First-principles data

[DFT (PBEsol)] Hf3MoW2N6 in R32: E_f = -0.94 eV atom⁻¹
[SCAN] tetragonal Al₅PSb₄ in I4̄, No. 82 (remark: doubtful: it includes the strain energy of another functional's geometry): E_f = -0.31 eV atom⁻¹
[DFT (LDA)] tetragonal BaCuPF in P4/nmm, No. 129 (remark: doubtful: it includes the strain energy of another functional's geometry): E_f = -1.87 eV atom⁻¹
[r2SCAN+D4] monoclinic MgSbSe₂Br in C2/m, No. 12 (remark: doubtful: it includes the strain energy of another functional's geometry): E_f = -1.02 eV atom⁻¹
[rev-vdW-DF2] orthorhombic MgCd₂Zn₃Se₆ in Pmm2, No. 25 (remark: doubtful: it includes the strain energy of another functional's geometry): E_f = -0.73 eV atom⁻¹
[PET-OMAD-S (machine-learned potential)] hexagonal WZrGe₂ in P6̄m2, No. 187 (remark: doubtful: it relaxed to a cell whose proportions differ from the given one's by over 8%): E_f = -0.23 eV atom⁻¹
[PET-MAD-S 1.6 (machine-learned potential)] monoclinic HfReSn₂S₈ in C2/m, No. 12: E_f = -0.77 eV atom⁻¹
[BEEF-vdW] monoclinic Sr₂ZnCdO₂Te₂ in Cm, No. 8: E_f = -1.60 eV atom⁻¹
[LAK] BaAgO4 in P-1 (remark: doubtful: it includes the strain energy of another functional's geometry): E_f = -1.11 eV atom⁻¹
[hybrid DFT (HSE06)] trigonal MgCd₂ZnS₄ in P3m1, No. 156 (remark: doubtful: it includes the strain energy of another functional's geometry): E_f = -0.97 eV atom⁻¹
[hybrid DFT (HSE06)] rhombohedral Cd₃Zn₄S₇ in R3m, No. 160: E_f = -0.86 eV atom⁻¹
[r2SCAN+D3(BJ)] monoclinic SnPt₂S₂Te₃Se in Cm, No. 8: E_f = -0.43 eV atom⁻¹
[mBEEF] cubic Au₆SnSb in Fm3̄m, No. 225: E_f = 0.01 eV atom⁻¹
[RPA@r2SCAN] tetragonal CaHgF₄ in P4/mmm, No. 123, 1:1 superlattice: E_f = -2.84 eV atom⁻¹
[TPSS] orthorhombic Ag₂TiSe₃ in Imm2, No. 44 (remark: doubtful: it includes the strain energy of another functional's geometry): E_f = -0.46 eV atom⁻¹
[vdW-DF3-opt2] trigonal SrLi₂S₂ in P3̄m1, No. 164: E_f = -1.81 eV atom⁻¹